Crystal	Case	Method	I-H bond length of the adsorbed species [angstrom]
HI on Ir(111) + 2.5 Me-amd/nm² precoverage	1.61 nm² cell, Me-amd: N,N'-dimethylacetamidinate	rev-vdW-DF2	1.69